Computed values

HSE06@PBE run on Cd3SeS2 [Cmc21], (110) surface, 18.8 Å film finished: ionisation energy = 6.53 eV
PBE+D3(BJ) run on Mo4SSeTe6 [Pm], sheet, 2 layers finished: D(E) averaged from about 0.2 eV below to about 0.2 eV above E_F = 0.327 states/eV per atom
PBE run on triclinic InAl3Sc2N6 [P1] finished: electron effective mass = 0.37 m_0
PET-MAD-S 1.6 (machine-learned potential) run on HfZr2TiO8 [Pmm2] finished: volume = 10.9 Å³/atom
PBE+D3(BJ) run on rhombohedral GaInS2 [R3m] finished: harmonic mean of the directional hole effective masses = 0.306 m_0, G_H = 19.49 GPa, Young's modulus E in the Hill approximation = 48.41 GPa, c11 = 89.32 GPa, c12 = 25.85 GPa
r2SCAN run on hexagonal Nb3CrS6 [P6_322], neutral V_{Nb} (site 1 of 2), 40-atom cell, μ_i = μ_i(pure element) (remark: doubtful: it includes the strain energy of another functional's geometry) finished: defect formation energy = 4.47 eV
PBEsol run on monoclinic Al3Ga2In2Sb7 [Cm], neutral V_{In} (site 1 of 2), 42-site supercell (remark: doubtful: it relaxed to a cell whose proportions differ from the given one's by over 8%) finished: total magnetization of the cell = 0.668 Bohr magnetons, maximum spin magnetic moment on a single atom = 0.062 Bohr magnetons
r2SCAN+rVV10+SOC run on monoclinic SnGeF4 [P2_1], two-dimensional structure, number of layers: 1 (remark: doubtful) finished: electron effective mass = 1.83 m_0